HISS gives a complex of a vacancy on the gallium sublattice and an aluminum substitutional on gallium in ZnGaInO₄ (#10) (cation-ordered cell, M = 1 μB at charge -2, M = 0 μB at charge -3, metastable structure in charge state -3) (remark: such values missed their lab check) a photon energy of vertical emission on electron capture at charge -2, if radiative of 0.21 eV, an E_abs for electron photoemission to the conduction band from q = -3 (vertical) of 3.09 eV, a vertical optical emission energy, defect to valence band, charge -3 before capture of 0.95 eV and a vertical excitation energy from the VBM to the defect level, initial charge state -2 of 3.83 eV.